Computed values

With r2SCAN+rVV10, we obtain for a surface O atom (bonded to Si, and to Hf of the adsorbate; 0.1 Å above the adsorbate-free surface's top heavy atom) beside the adsorbed product of the step O-Hf(MeCp)2(OMe)* + NH3 → O-Hf(MeCp)2(NH2)* + MeOH (earlier: Hf(MeCp)2Me(OMe) binds at O-H and loses Me as CH4) on (101) surface of α-cristobalite SiO2 with a single-silanol density of 4.9 nm⁻² (θ = 0.61 nm⁻²) (remark: the product may have lower forms) a bond length O-Si of 1.59 Å and a bond length O-Hf (to the adsorbate) of 2.00 Å.